Calculated properties

Q: What does r2SCAN+rVV10 give for the band of the Si-O stretch of OH bonded to Si (mixed with the bend of OH bonded to Si; motion of the slab's own bonds; 6 modes per cell) at the reacting site before the step O-H* + SiMe3(NEt2) → O-SiMe2(NEt2)* + CH4 on hydroxylated α-cristobalite SiO2(101) (single silanols, 4.9 OH/nm²) (lateral cell size 1.6 nm²) (remark: not checked against measurements)?
A: The infrared intensity (per cell, field normal to the surface) is 470 km/mol.

Task: estimate the r2SCAN+rVV10 result for the band of the skeletal bend at CH bonded to two C (the 3rd highest in wavenumber of 3 such; one mode per cell) at the reacting site after the step N-H* + SiPh(OMe)3 → N-SiPh(OMe)2* + MeOH on β-Si3N4(0001) with 6.0 NH2 and 6.0 NH per nm² (1.5 nm² cell) (remark: not checked against measurements; the product may have lower forms; less sure, as it couples to atoms that were held).
Answer: infrared intensity (per cell, field normal to the surface) 3.7 km/mol

Q: What does r2SCAN+rVV10 give for the band of the Si-Cl stretch of Cl bonded to Si (one mode per cell) at the reacting site after the step HfCl4 → HfCl3* + Cl* on clean silicon (100) surface with p(2×2) dimer buckling (lateral cell size 1.2 nm²) (remark: not checked against measurements; the product may have lower forms)?
A: The infrared intensity (per cell, field normal to the surface) is 17 km/mol.

Task: estimate the GGA-PBEsol result for the band of the bend of CH bonded to two C and Ru (mixed with the C-C stretch of CH bonded to two C and Ru; the 4th highest in wavenumber of 7 such; one mode per cell) at the reacting site after the step RuCp2 → C10H9Ru* + H* (RuCp2 dissociates at a C-H bond of a ring) on O/Ir(111) at θ = 1/4 ML, fcc hollow sites, (2×2) (lateral cell size 1.0 nm²) (remark: not checked against measurements; the product may have lower forms).
Answer: infrared intensity (per cell, field normal to the surface) 0.2 km/mol

Task: estimate the r2SCAN+rVV10 result for the band of the antisymmetric stretch of H bonded to Mo and Si (mixed with the symmetric stretch of H bonded to Mo and Si; 2 modes per cell) at the reacting site before the step SiH3* → SiH2* + H* (earlier: SiH4 dissociates at its bond to H) on clean (110) surface of molybdenum (lateral cell size 1.1 nm²) (remark: not checked against measurements).
Answer: infrared intensity (per cell, field normal to the surface) 3.0 km/mol

Task: estimate the GGA-PBEsol result for the band of the symmetric N-C stretch of CH3 bonded to N (mixed with the rock of CH3 bonded to N; the higher in wavenumber of 2 such; one mode per cell) at the reacting site after the step SiMe2(NMe2)2 → SiMe2(NMe2)* + NMe2* on (0001)-oriented α-Al2O3 with a bare surface (lateral cell size 1.4 nm²) (remark: not checked against measurements; other bonds also changed, which the equation doesn't show; the product may have lower forms; rough, from few k-points).
Answer: infrared intensity (per cell, summed over both in-plane directions) 18 km/mol

Q: What does rev-vdW-DF2 give for the band of the antisymmetric Hf-O stretch of O bonded to three Hf and Si (mixed with the skeletal bend at Si bonded to three Cl and two O; one mode per cell) at the reacting site after the step O-H* + SiCl4 → O-SiCl3* + HCl on hydroxylated monoclinic HfO2(-111) with terminal and bridging OH densities of 2.3 and 2.3 nm⁻² respectively (lateral cell size 1.3 nm²) (remark: not checked against measurements; the product may have lower forms; less sure, as it couples to atoms that were held)?
A: The infrared intensity (per cell, field normal to the surface) is 24 km/mol.

Task: estimate the r2SCAN+rVV10 result for the band of the symmetric Hf-N stretch of N bonded to two C and Hf (mixed with the rock of CH3 bonded to N; symmetric N-C stretch of CH3 bonded to N; one mode per cell) at the reacting site after the step Hf(NMe2)4 → Hf(NMe2)3* + NMe2* on clean germanium (100) surface with p(2×2) dimer buckling (lateral cell size 1.3 nm²) (remark: not checked against measurements; the product may have lower forms).
Answer: infrared intensity (per cell, field normal to the surface) 10 km/mol

Q: What does r2SCAN+rVV10 give for the band of the bend of OH bonded to two Zn (the higher in wavenumber of 2 such; one mode per cell) at the reacting site after the step O-H* + O-AlMe2* → (O)2AlMe* + CH4 (earlier: AlMe3 monomer binds at O-H and loses Me as CH4) on amorphous InGaZnO4 with 6.9 OH per nm² (1.2 nm² cell) (remark: not checked against measurements; one small patch, and a learned potential made the glass; noisy force constants; the product may have lower forms)?
A: The infrared intensity (per cell, field normal to the surface) is 2.5 km/mol.

Q: What does GGA-PBEsol give for the band of the symmetric Rh-F stretch of F bonded to three Rh (one mode per cell) at the reacting site before the step F* + H* → HF (earlier: HF dissociates at a bond to H) on clean (111) surface of rhodium (lateral cell size 1.0 nm²) (remark: not checked against measurements)?
A: The infrared intensity (per cell, field normal to the surface) is 6.8 km/mol.

Q: What does rev-vdW-DF2 give for the band of the O-H stretch of hydrogen-bonded OH bonded to Ga (one mode per cell) at the reacting site after the step O-H* + MoO2Cl2 → O-MoO2Cl* + HCl on GaAs(110), with one OH on each top Ga and one H on each top As (1.4 nm² cell) (remark: not checked against measurements; the product may have lower forms)?
A: The infrared intensity (per cell, field normal to the surface) is 60 km/mol.

Task: estimate the r2SCAN+rVV10 result for the band of the bend of SiH bonded to three Si (2 modes per cell) at the reacting site before the step Cl* + H* → HCl(g) (at the two atoms of one dimer (Si-Cl and Si-H)) on otherwise clean Si0.75Ge0.25(001)-2×1 (lateral cell size 2.4 nm²) (remark: not checked against measurements).
Answer: infrared intensity (per cell, field normal to the surface) 0.7 km/mol

Task: estimate the GGA-PBEsol result for the band of the antisymmetric deformation of CH3 bonded to C (2 modes per cell) at the reacting site after the step EtSH → SEt* + H* (EtSH dissociates at a bond to H) on clean (110) surface of tungsten (lateral cell size 1.1 nm²) (remark: not checked against measurements; the product may have lower forms).
Answer: infrared intensity (per cell, field normal to the surface) 4.4 km/mol

Task: estimate the rev-vdW-DF2 result for the band of the rock of CH3 bonded to three Ru (the higher in wavenumber of 2 such; one mode per cell) at the reacting site after the step AlMe2(OiPr) → AlMe(OiPr)* + Me* on clean (0001) surface of ruthenium (lateral cell size 1.0 nm²) (remark: not checked against measurements; the product may have lower forms).
Answer: infrared intensity (per cell, field normal to the surface) 0.5 km/mol

Task: estimate the GGA-PBEsol result for the band of the antisymmetric Al-N stretch of NH bonded to three Al (2 modes per cell) at the reacting site after the step N-H* + N-Hf(NH2)3* → (N)2Hf(NH2)2* + NH3 (earlier: HfCl4 binds at N-H and loses Cl as HCl, then NH3 replaces the grafted group's Cl with NH2, releasing HCl (three times)) on AlN(10-10) fully covered with Al–NH2 and N–H groups (one adsorbate per top-layer Al or N) (lateral cell size 0.9 nm²) (remark: not checked against measurements; the product may have lower forms; less sure, as it couples to atoms that were held; rough, from few k-points).
Answer: infrared intensity (per cell, summed over both in-plane directions) 260 km/mol